Formula	Space group	Case	Functional	Lowest zone-center optical phonon frequency (negative if imaginary) [cm⁻¹]
Mg-Pt compound MgPt<sub>5</sub>	Cmmm	+1.5% [100] uniaxial strain	r2SCAN	86.06